With r2SCAN meta-GGA, we obtain for Pb₂Ge₃Si₇ (Cm, No. 8) a crystallographic density Dx of 4.930 g/cm^3, a mean nearest-neighbour (NN) spacing of 2.429 Å, a cell length a of 21.65 Å, a cell length b of 3.890 Å, a c of 6.629 Å and an interaxial angle β in the conventional cell of 90.20 deg.

With DFT (PBE), we obtain for AlAg₂Co₂As (P3m1, No. 156) an E_f of 0.06 eV atom⁻¹.

Calculations on argutite (germanium dioxide) ((001) in-plane biaxial strain of +1%) with DFT (PBEsol) yield a computed Eg^dir of 1.473 eV. Experiment gives unstrained GeO2 (rutile, P42/mnm) a band gap of 4.68 eV.

With DFT (PBEsol), we obtain for Zr₂SrBaO₆ (Fm3̄m, No. 225) (P = 4 GPa) a cell length a of 8.253 Å, a crystallographic density Dx of 5.947 g/cm^3, a mean nearest-neighbour (NN) spacing of 2.234 Å, a minimum first-shell distance around Sr of 2.918 Å, a longest center-to-vertex distance in the Sr coordination polyhedron of 2.918 Å and a (V − V0)/V0 of -2.288 %.